amorphous InGaZnO4 (cooled at 3 K/ps), Ga atom (bonded to 4 O; 3.93 Å from the defect) at interstitial H (charge -1; as a hydroxyl; nearest metals Zn at 2.3 Å, Ga at 2.3 Å, In at 2.5 Å, Ga at 2.8 Å and In at 2.8 Å)
functional: HSE06 on r²SCAN geometries
remark: such values missed their lab check; a learned potential made the glass; it may ionize in a larger cell; metals trap two of the electrons, and in HSE06 such forms are almost never as stable as charge +1
⁷¹Ga quadrupole coupling C_Q (eQV_zz/h): -12.7 MHz

gaseous CdH2, name: cadmium dihydride
functional: ωB97X-D3(BJ)
stockholder (Hirshfeld) charge on Cd: 0.34 e
net charge on each H atom from Hirshfeld population analysis: -0.17 e

baddeleyite-type HfO2, point defect Pd_Hf, net spin 0 μB at charge 0 and 1 μB at charge -1
functional: r2SCAN
remark: such barriers missed their lab check, and real ones can be far lower
ΔEb for e⁻ capture (Marcus), initial charge state 0: 0.71 eV

Cl in hcp Ru at the symmetric tilt grain boundary with boundary plane (10-12) and rotation axis [1-210], one solute atom per 0.69 nm²
functional: RPBE
remark: only its sign in r2SCAN was checked against measurements
solute-induced change in the work of separation per solute atom in the Rice-Wang model, solute staying where cleavage leaves it (negative = embrittling): -4.25 eV

Si(001)-(2×1):H surface, apart from the reacting sites, reaction H2O(g) → OH* + H* (dissociative adsorption) at the two atoms of one dimer (bare Si and bare Si), 2.36 nm² cell
functional: rev-vdW-DF2//r²SCAN+rVV10
remark: not checked against measurements
adsorption energy before reaction (negative if bound): -0.67 eV
energy of the product relative to the separated reactants: -2.54 eV

single Mo adatom on monolayer WS2
functional: transition-state theory on r²SCAN+rVV10
remark: this method missed its lab check on barriers; functionals disagree on its spin
k_hop per path along the easiest direction (T = 25 °C): 8.4e+10 s⁻¹

fluorinated bixbyite In2O3(111), F areal density 3.4 × 10¹⁴ cm⁻², reaction In* + 3 F* → In vacancy + InF3(g) at a top In atom (originally bonded to 3 O and 3 F), 1.78 nm² cell
functional: HSE06-D3(BJ)//r²SCAN+rVV10
remark: not checked against measurements
energy to desorb the etch product: 6.17 eV

amorphous Al2O3 sandwiched between W(110) electrodes with 6.2 additional O atoms/nm², Al on W's site (in the electrode's outer plane; nearest its centre are Al at 0.0 Å, O at 1.9 Å and W at 2.7 Å) in a stack
functional: PBEsol on r²SCAN geometries
remark: atoms' shifts narrowly missed their lab check; one small model of the interface; the stack has a lower, rebuilt form; includes a wider rearrangement of the stack
defect-induced W 4f BE shift without final-state effects (mean of 2 atoms 3.1 Å from the defect center): 0.00 eV
defect-induced initial-state O 1s core-level shift for one atom 3.1 Å from the defect center: -1.04 eV
initial-state W 4f core-level shift (CLS) in binding energy due to the defect for a single atom at 3.2 Å from its centre (lower in value of 2 inequivalent sites there): -0.36 eV
defect-induced initial-state W 4f binding-energy shift for one atom 3.2 Å from the defect center (higher-valued of 2 site types at that distance): 0.07 eV
defect-induced initial-state O 1s core-level shift for one atom 3.3 Å from the defect center: -0.02 eV
defect-induced initial-state O 1s core-level shift for one atom 3.9 Å from the defect center: -0.01 eV

gas-phase reaction Ta(CH3)3Cl2 → Ta(CH2)(CH3)Cl2 + CH4
functional: RPBE//PBE0-D3(BJ)
remark: the same calculation in ωB97M-V missed its lab check on main-group barriers
activation enthalpy ΔH‡ at 298 K, one step: 148.1 kJ/mol

gas-phase reaction MoOBr4 + H2 → Mo(O)HBr3 + HBr
functional: ωB97M-V//PBE0-D3(BJ)
remark: not checked against measurements
Δ‡H (one step, 298 K, from separated reactants): 115.8 kJ/mol
single-step activation free energy from separated reactants at 298 K and 1 bar: 150 kJ/mol
single-step activation free energy from separated reactants at 500 K and 1 bar: 174 kJ/mol
single-step activation free energy from separated reactants at 700 K and 1 bar: 199 kJ/mol

silyl-transfer reaction Nb(CH3O)5 + SiH4 → Nb(CH3O)4(SiH3) + CH3OH in the gas phase
functional: ωB97X-D3(BJ)
Nb–Si internuclear separation for the new bond in the first-listed product: 2.61 Å
MBO of the newly formed Nb–Si bond in product 1: 0.94
partial atomic charge (Hirshfeld) on Nb in product 1: 0.85 e
interatomic distance R(H-O) of the newly created bond in the second product: 0.96 Å
Mayer bond order of the new H-O bond in the second product: 0.98

gas-phase reaction Se(NHMe)2 → SeH(NHMe) + HN=CH2
functional: transition-state theory on ωB97M-V//PBE0-D3(BJ)
remark: not checked against measurements
log10 of the HPL rate constant k∞ in s⁻¹ at 200 °C: -11.2
log10 of the HPL rate constant k∞ in s⁻¹ at 300 °C: -6.8
log10 of the HPL rate constant k∞ in s⁻¹ at 400 °C: -3.8